Simulation summary

Formula, Symmetry, Method, Remark, Result, measured
monoclinic Pb2(SeO4)F2, No. 15, GW (G0W0 from r2SCAN), -, theoretical least direct gap 5.90 eV; quasiparticle weight at valence top 0.79; quasiparticle weight at conduction bottom 0.82; theoretical band gap with spin-orbit coupling 5.47 eV; theoretical least direct gap with spin-orbit coupling 5.64 eV, -
triclinic FeTeCl7, No. 1, HSE, -, theoretical least direct gap 3.33 eV; theoretical band gap with spin-orbit coupling 3.26 eV, -
wurtzite ZnS, P63mc, GW (G0W0 from r2SCAN), -, theoretical least direct gap 3.77 eV; quasiparticle weight at valence top 0.78; quasiparticle weight at conduction bottom 0.82; theoretical band gap with spin-orbit coupling 3.75 eV; theoretical least direct gap with spin-orbit coupling 3.75 eV, "band gap = 3.91 eV (2H, 2 K, gap at Gamma)"
orthorhombic AgGa4Te7, No. 31, HSE, -, theoretical least direct gap 0.65 eV, -
monoclinic BaPoO3, No. 11, HSE, -, theoretical least direct gap 2.35 eV; theoretical band gap with spin-orbit coupling 2.18 eV; theoretical least direct gap with spin-orbit coupling 2.19 eV, -
monoclinic Ta2OCl8, No. 12, HSE, -, theoretical least direct gap 4.20 eV; theoretical band gap with spin-orbit coupling 4.04 eV; theoretical least direct gap with spin-orbit coupling 4.12 eV, -
monoclinic K2CdSeS, No. 11, HSE, -, theoretical least direct gap 2.46 eV; theoretical band gap with spin-orbit coupling 2.46 eV, -
orthorhombic Ba2UO4, No. 55, HSE, -, theoretical least direct gap 1.80 eV, -
Na2TiO2S, C2/c, HSE, -, theoretical least direct gap 3.89 eV; theoretical band gap with spin-orbit coupling 3.89 eV, -
rhombohedral Rb2GeTeO6, No. 146, HSE, -, theoretical least direct gap 4.76 eV; theoretical band gap with spin-orbit coupling 4.58 eV; theoretical least direct gap with spin-orbit coupling 4.75 eV, -
orthorhombic CsSm2CuSe4, No. 63, HSE, 4f levels left out, theoretical least direct gap 1.73 eV, -
monoclinic Tl3TeCl, No. 12, HSE, -, theoretical least direct gap 1.43 eV; theoretical band gap with spin-orbit coupling 1.17 eV; theoretical least direct gap with spin-orbit coupling 1.21 eV, -